Computed values

[harmonic transition-state theory on RPBE//rev-vdW-DF2] transfer of the cyclo[CCHCHCHCHCH] ligand from Ru(cyclo[CCHCHCHCHCH])(chd)* to the Ru(0001) surface, leaving Ru(chd)*, chd: 1,3-cyclohexadiene (remark: an adsorbate's ring lies on the surface, and has nearly left its metal): log10 k_fwd (s⁻¹) at 200 °C = 8.3, log10 k_fwd (s⁻¹) at 300 °C = 9.2, log10 k_fwd (s⁻¹) at 400 °C = 9.8